Computed values

Formula & Symmetry & System & Functional & Remark & Result \\
\hline
BrI2 & No. 5 & +1% [010] uniaxial strain & HSE12s+SOC & - & calculated minimum direct band gap 2.119 eV \\
InGa2SbN4 & R3m & - & r²SCAN & doubtful: two programs disagree under PBEsol & E_form 0.03 eV/atom \\
KSSeTl & No. 46 & - & r²SCAN & - & first-shell Tl bond distance (max.) 2.687 Å \\
Au2NiSi & No. 139 & - & HSE06 & without LO-TO splitting & highest phonon wavenumber at q = 0 (without LO–TO splitting) 206 cm^-1 \\